Crystal  Case  Theory  Remark  ⁶⁷Zn quadrupolar coupling constant C_Q [MHz]  Asymmetry parameter of the nuclear quadrupole interaction
InGaZnO4 in the amorphous state  Zn atom (with a share of the trapped electrons; neighbours O at 1.96, 2.01 and 2.12 Å; nearest metal Ga at 2.35 Å; 2.63 Å from the defect) at interstitial H (charge -1; as a hydroxyl; nearest metals Zn at 2.3 Å, Zn at 2.5 Å, Ga at 2.6 Å, Zn at 2.6 Å and Ga at 2.7 Å)  r²SCAN  such values missed their lab check; a learned potential made the glass; metals trap two of the electrons, and in HSE06 such forms are almost never as stable as charge +1  -24.3  0.77